Rb2Pb2Te2S (C2/m) | r2SCAN meta-GGA | band gap Eg neglecting spin-orbit coupling (r2SCAN): 1.28 eV
Li3AmAs2 (P-3m1) | r2SCAN meta-GGA | normalized first moment of the occupied As 4p projected density of states about EF: -1.98 eV
YbRu2Si2 (I4/mmm) | r2SCAN meta-GGA | unscreened plasma energy of the conduction electrons: 3.02 eV | smallest eigenvalue of the unscreened plasma frequency tensor: 2.95 eV | position of the lowest plasmon resonance: 20.56 eV | percentage of solar radiation absorbed by an opaque slab: 47 % | T_lum (film thickness 10 nm): 31 % | width of the photon-energy range with hyperbolic dispersion: 0.00 eV
Cs2Zr(PO4)2 (P-3m1) | r2SCAN meta-GGA | energy offset between the first and second valence bands: 0.00 eV